First-principles data

Y2ZnSn (P2_1/m, #11), (100) facet, 11.2 Å film; PET-OMat-S (machine-learned potential); surface formation energy: 1.01 J m⁻²
TiMoAl2 (Imm2, #44), (010) facet, 12.6 Å film; HSE06 (remark: doubtful: it includes the strain energy of another functional's geometry); surface formation energy: 2.00 J m⁻²
Ti4TaFe5 (P4/mmm, #123), (110) facet, 6.2 Å film; SevenNet-0 (machine-learned potential); surface formation energy: 2.03 J m⁻²
Zr2Ti3Ge4 (P2_1/c, #14), (010) facet, 6.9 Å film; HSE06 (remark: doubtful: it includes the strain energy of another functional's geometry); surface formation energy: 2.23 J m⁻²
BaGa2Ge2 (P-3m1, #164), (10-11) facet, 10.0 Å film; r2SCAN+rVV10 (remark: doubtful: it includes the strain energy of another functional's geometry); surface formation energy: 0.52 J m⁻²
Sr3Bi2 (P-3m1), (11-20) surface, 8.4 Å film; HSE06; surface formation energy: 0.51 J m⁻²
Co4PdNi (P-6m2, #187), (11-20) facet, 3.8 Å film; HSE06 (remark: doubtful: it includes the strain energy of another functional's geometry); surface formation energy: 1.67 J m⁻²
Ti3Nb3Ge2Si (P-62m), (10-10) surface, 5.9 Å film; r2SCAN; surface formation energy: 2.40 J m⁻²